Crystal	System	Theory	Remark	Result
the reaction Mo(CH2CHCH2)Cp(CO)* → Mo(CH2CHCH2)(Cp)* + CO* on Mo(321)	-	harmonic transition-state theory on optB88-vdW//rev-vdW-DF2	the same calculation in rev-vdW-DF2 missed its lab check on barriers; an adsorbate's ring lies on the surface, and has nearly left its metal; the barrier may be too low, as DFT didn't follow the whole path	log10 of the forward rate constant in s⁻¹ at 200 °C 6.4; log10 of the forward rate constant in s⁻¹ at 300 °C 7.6; log10 of the forward rate constant in s⁻¹ at 400 °C 8.5
Ir(CH2CHCH2)3* → Ir(CH2CHCH2)2(CH2CCH2)* + H* on Ir(211) precovered with 7.7 NH/nm²	lateral cell area: 1.82 nm²	harmonic transition-state theory on optB88-vdW//rev-vdW-DF2	the same calculation in rev-vdW-DF2 missed its lab check on clean surfaces' barriers; may be too fast, as any rise to the separated fragments isn't counted	log10 of the forward rate constant in s⁻¹ at 200 °C 6.3; log10 of the forward rate constant in s⁻¹ at 300 °C 7.4; log10 of the forward rate constant in s⁻¹ at 400 °C 8.2; common logarithm of the reaction probability per surface collision from the gas phase at 300 °C, layer blocking not included 0.0
the reaction CH3CH2OH* → CH3CH2O* + H* on Rh(111) precovered with 9.9 F per nm²	1.01 nm² cell	harmonic transition-state theory on RPBE//rev-vdW-DF2	the barrier may be too high, as the path starts above the reactants' lowest state	log10 of the forward rate constant in s⁻¹ at 200 °C -8.2; log10 of the forward rate constant in s⁻¹ at 300 °C -4.4; log10 of the forward rate constant in s⁻¹ at 400 °C -1.7; log10 of the reverse reaction rate per site in s⁻¹ at unit coverages and 300 °C 4.4; common logarithm of the reaction probability per surface collision from the gas phase at 300 °C, layer blocking not included -15.5
reaction ScCp3* → Sc(cyclo[CCHCHCHCH])Cp2* + H* on Sc/Si-terminated ScSi(010) (axes c < a < b)	-	harmonic transition-state theory on rev-vdW-DF2	this method missed its lab check on barriers; an adsorbate's ring lies on the surface, and has nearly left its metal	log10 of the forward rate constant in s⁻¹ at 200 °C 10.2; log10 of the forward rate constant in s⁻¹ at 300 °C 10.7; log10 of the forward rate constant in s⁻¹ at 400 °C 11.0; log10 of the reverse reaction rate per site in s⁻¹ at unit coverages and 300 °C 2.9
reaction OH* → H* + O* on Si-terminated HfSi(210) (axes b < c < a)	-	harmonic transition-state theory on optB88-vdW//rev-vdW-DF2	the same calculation in rev-vdW-DF2 missed its lab check on barriers	log10 of the forward rate constant in s⁻¹ at 200 °C 1.0; log10 of the forward rate constant in s⁻¹ at 300 °C 2.9; log10 of the forward rate constant in s⁻¹ at 400 °C 4.2; log10 of the reverse reaction rate per site in s⁻¹ at unit coverages and 300 °C -2.9
bond cleavage in SiHCl3* giving SiHCl2* + Cl* on Si-terminated C54-TiSi2(111) after preadsorption of 13.2 F atoms nm⁻²	lateral cell area: 1.36 nm²	harmonic transition-state theory on rev-vdW-DF2	this method missed its lab check on clean surfaces' barriers; the surface itself rearranges; the layer rearranges into a lower form than its reference; counts from the reactant's rearranged layer; the search may have missed a lower arrangement of the layer; may include a further rebuilding of the surface; the layer is metastable; may be too fast, as any rise to the separated fragments isn't counted; further bonds break past the saddle	log10 of the forward rate constant in s⁻¹ at 200 °C -15.5; log10 of the forward rate constant in s⁻¹ at 300 °C -10.7; log10 of the forward rate constant in s⁻¹ at 400 °C -7.4
cleavage of CH3O* into HCHO* and H* on Al/Cu-terminated η2-CuAl(001) (setting with b shortest and a longest)	-	harmonic transition-state theory on optB88-vdW//rev-vdW-DF2	the same calculation in rev-vdW-DF2 missed its lab check on barriers	log10 of the forward rate constant in s⁻¹ at 200 °C -1.3; log10 of the forward rate constant in s⁻¹ at 300 °C 1.1; log10 of the forward rate constant in s⁻¹ at 400 °C 2.8; log10 of the reverse reaction rate per site in s⁻¹ at unit coverages and 300 °C 2.6
dissociation of adsorbed HCHO into adsorbed HCO and H on Ru(0001) with 1.3 preadsorbed ethylbenzene molecules per nm²	1.59 nm² cell, PhEt: ethylbenzene	harmonic transition-state theory on RPBE//rev-vdW-DF2	-	log10 of the forward rate constant in s⁻¹ at 200 °C 12.6; log10 of the forward rate constant in s⁻¹ at 300 °C 12.7; log10 of the forward rate constant in s⁻¹ at 400 °C 12.7
reaction dmap* → CH3N(CH3)CH2C(CH3)O* + H* on Al/Ni-terminated NiAl(110) precovered with 2.4 dmap per nm²	1.64 nm² cell, dmap: 1-dimethylamino-2-propoxide	harmonic transition-state theory on rev-vdW-DF2	this method missed its lab check on clean surfaces' barriers; the layer rearranges into a higher form than its reference, and a lower one may exist; the layer has a lower arrangement that the search missed	log10 of the forward rate constant in s⁻¹ at 200 °C 2.3; log10 of the forward rate constant in s⁻¹ at 300 °C 3.9; log10 of the forward rate constant in s⁻¹ at 400 °C 5.1
dissociation of adsorbed Si3H8 into SiH3SiH2SiH2* and H* on Si-terminated NbSi2(10-12) bearing 7.8 CH3 per nm²	lateral cell area: 1.53 nm²	harmonic transition-state theory on RPBE//rev-vdW-DF2	the surface itself rearranges; it may split as it lands; may include a further rebuilding of the surface; getting through the layer probably has a higher barrier; the reactant is unbound in this method, so this means little	log10 of the forward rate constant in s⁻¹ at 200 °C 3.0; log10 of the forward rate constant in s⁻¹ at 300 °C 4.4; log10 of the forward rate constant in s⁻¹ at 400 °C 5.3
reaction HfHCp(NH)* → HfH(NH)* + (Cp)* on Hf/N-terminated HfN(100)	-	harmonic transition-state theory on r²SCAN+rVV10//rev-vdW-DF2	the same calculation in rev-vdW-DF2 missed its lab check on barriers; the saddle has no imaginary mode on a rigid slab; a much lower path may exist; DFT didn't follow the whole path	log10 of the forward rate constant in s⁻¹ at 200 °C -4.0; log10 of the forward rate constant in s⁻¹ at 300 °C -1.0; log10 of the forward rate constant in s⁻¹ at 400 °C 1.1; log10 of the reverse reaction rate per site in s⁻¹ at unit coverages and 300 °C 6.0
reaction AlH3(N(CH3)3)* → AlH2(N(CH3)3)* + H* on Al-terminated θ-CuAl2(001) precovered with 6.2 I per nm²	lateral cell area: 1.46 nm²	harmonic transition-state theory on rev-vdW-DF2	this method missed its lab check on clean surfaces' barriers; the layer rearranges into a higher form than its reference, and a lower one may exist; may be too fast, as any rise to the separated fragments isn't counted	log10 of the forward rate constant in s⁻¹ at 200 °C 7.3; log10 of the forward rate constant in s⁻¹ at 300 °C 8.3; log10 of the forward rate constant in s⁻¹ at 400 °C 9.0
ligand-dissociation step Ni(cyclo[CCHCHCHCH])(CH2CHCH2)* ⟶ Ni(CH2CHCH2)* + cyclo[CCHCHCHCH]* at the Ni(111) surface	-	harmonic transition-state theory on r²SCAN+rVV10//rev-vdW-DF2	the same calculation in rev-vdW-DF2 missed its lab check on barriers; an adsorbate's ring lies on the surface, and has nearly left its metal; no saddle, and the path may rise further	log10 of the forward rate constant in s⁻¹ at 200 °C 3.0; log10 of the forward rate constant in s⁻¹ at 300 °C 5.0; log10 of the forward rate constant in s⁻¹ at 400 °C 6.4
SiH2Cl2* scission to SiH2Cl* + Cl* on Si-terminated CoSi2 (111) precovered by 3.4 C5H4Et (EtCp) nm⁻²	lateral cell area: 1.49 nm²	harmonic transition-state theory on r²SCAN+rVV10//rev-vdW-DF2	the same calculation in rev-vdW-DF2 missed its lab check on clean surfaces' barriers; the layer has a lower arrangement that the search missed; only an estimate, as no saddle converged	log10 of the forward rate constant in s⁻¹ at 200 °C -7.9; log10 of the forward rate constant in s⁻¹ at 300 °C -4.3; log10 of the forward rate constant in s⁻¹ at 400 °C -1.7; common logarithm of the reaction probability per surface collision from the gas phase at 300 °C, layer blocking not included -16.9
cyclo[C(CC)CCHCHCH]* + * → cyclo[C(CC)CCCHCH]* + H* on RuAl(110) (Al/Ru-terminated)	-	harmonic transition-state theory on optB88-vdW//rev-vdW-DF2	the same calculation in rev-vdW-DF2 missed its lab check on barriers	log10 of the forward rate constant in s⁻¹ at 200 °C 4.1; log10 of the forward rate constant in s⁻¹ at 300 °C 5.8; log10 of the forward rate constant in s⁻¹ at 400 °C 6.9; log10 of the reverse reaction rate per site in s⁻¹ at unit coverages and 300 °C 6.0
SiBr2CH3* → SiBrCH3* + Br* on the Si-terminated (10-11) surface of hexagonal MoSi2	-	harmonic transition-state theory on optB88-vdW//rev-vdW-DF2	the same calculation in rev-vdW-DF2 missed its lab check on barriers; no saddle, as the path falls straight to the products	log10 of the forward rate constant in s⁻¹ at 200 °C 11.3; log10 of the forward rate constant in s⁻¹ at 300 °C 11.5; log10 of the forward rate constant in s⁻¹ at 400 °C 11.6